Simulation summary

With PBEsol, we obtain for the band of the antisymmetric Si-C stretch of CH3 bonded to Si (mixed with the rock of CH3 bonded to Si; one mode per cell) at the reacting site after the step O-H* + SiMe3(NMe2) → O-SiMe3* + HNMe2 on hydroxylated monoclinic ZrO2(-111), with 4.5 bridging OH per nm² (1.3 nm² cell) (remark: not checked against measurements; the product may have lower forms) an infrared band strength per cell for out-of-plane polarisation of 0.1 km/mol. Calculations on the reaction RuO4 → RuO3* + O* on disordered RuO2 adlayer on Ru(0001) with surface OH coverage of 3.8 per nm² (model of native RuOx on Ru) (surface cell area 1.57 nm²) with r2SCAN+rVV10 (remark: this method missed its lab check on barriers; a structure isn't fully relaxed; includes a rearrangement of the surface; its electronic state is in doubt; one patch of a glass that a learned potential made) yield a barrier height measured from the adsorbed state of 0.82 eV. Calculations on 4L-WSe2 in the AbA-BcB-AbA-BcB configuration (sites labeled bottom to top, uppercase for anions and lowercase for cations) with rev-vdW-DF2 (remark: not checked against measurements) yield a lattice constant a (taken from the isolated layer and kept fixed) of 3.299 Å, a layer-layer binding energy per vdW interface of 22.44 meV/Å^2, a dipole potential step (upper vacuum relative to lower vacuum) of -53.5 mV and an out-of-plane polarization P_2D (positive upward) of -0.474 pC/m. With LDA, we obtain for polar orthorhombic (Pca21) Hf0.5Zr0.5O2 with Sr on 6.25% of the cation sites and compensating vacancies on 3.12% of the O sites ((111) film at +2% biaxial strain, one quasi-random Hf15Zr15Sr2O62 cell) (remark: not checked against measurements) an average ion-clamped dielectric constant ε∞ of 5.19. With CCSD(T)//ωB97X-D3(BJ), we obtain for the gas-phase ligand-exchange reaction MoO2Br2 + BH3 → MoH(O)2Br + BH2Br (remark: not checked against measurements) a reaction enthalpy ΔHr (298 K) of 47.3 kJ/mol. Calculations on the net reaction Mo(CH2CHCH2)4(gas) + 2 CH3OH(gas) → Mo(solid) + 4 CH3CHCH2(gas) + 2 HCHO(gas) with ωB97M-V with measured sublimation enthalpies (remark: this method missed its lab check) yield an enthalpy change of the reaction at 298 K of -1.13 eV. With r2SCAN+rVV10, we obtain for one HCl molecule in a-Si4O5N2 (passing through a ring of 7 Si, 3 N and 4 O at one periodic cell's bottleneck, centred 2.23 Å from the nearest atom of the undisturbed structure, closest contact 1.62 Å between H of the gas and O of the glass) (remark: a learned potential made the glass; for the intact gas, which may also react with the glass; the top is approximate, as no saddle converged) a length of the activated jump of 6.9 Å, a largest shift in position of a glass atom from before to after the hop of 0.3 Å, a saddle-point energy of that single hop relative to its higher-energy endpoint (lower-precision settings) of 1.00 eV and a diffusion barrier of that individual hop from its more stable site, with coarser settings of 1.37 eV. With B2GP-PLYP-D3(BJ)//ωB97X-D3(BJ), we obtain for gaseous Mg(OAc)2 (name: bis(acetato)magnesium) (remark: not checked against measurements; the ion is at best metastable) an EA_adiab of -0.13 eV and a vertical photodetachment energy of the anion of 0.76 eV.